Computed values

Y2ZnS4 [Pnma], Zn vacancy, in the growth that favours it most by r2SCAN with HSE06 band edges → formation energy with Fermi level at valence band top (charge +4) 0.52 eV, formation energy with Fermi level at valence band top (charge +3) 0.63 eV, formation energy with Fermi level at valence band top (charge +2) 0.77 eV, formation energy with Fermi level at valence band top (charge +1) 1.78 eV, formation energy with Fermi level at valence band top (charge 0) 2.38 eV, formation energy with Fermi level at valence band top (charge -1) 3.02 eV
monoclinic HfO2, Ta_Hf by HSE06 → transition level above valence band (+1/0) 4.55 eV, transition level below conduction band (+1/0) 1.13 eV, transition level above valence band (0/-1) 5.18 eV, transition level below conduction band (0/-1) 0.51 eV
rhombohedral Mo3N2(0001) surface [R-3m], Mo-terminated, with N beneath by r2SCAN → work function 4.70 eV
tetragonal Be2SnGeAs4 [I-4], Fe_Sn by r2SCAN with HSE06 band edges (remark: further charges may be stable) → transition level above valence band (-1/-2) 1.02 eV, transition level below conduction band (-1/-2) 0.28 eV
monoclinic HfNb8(310) surface [C2/m], HfNb8-terminated, with HfNb8 beneath by r2SCAN → surface energy 2.14 J/m²
orthorhombic ordered FeGa0.25Al0.75 [Pmmm], neutral V_Fe, Wyckoff position 1a at (0, 0, 0), Fe-rich limit by r2SCAN → defect formation energy 1.08 eV
hexagonal TiCuSn [P6_3mc], interchange of one Cu atom and one Ti atom, charge: 0 by r2SCAN → energy to exchange two nearby atoms 1.24 eV
Bi2S6O21 [P-1], interstitial H, in the growth that favours it most by r2SCAN with HSE06 band edges → formation energy with Fermi level at valence band top (charge +1) -2.29 eV, formation energy with Fermi level at valence band top (charge -1) 4.18 eV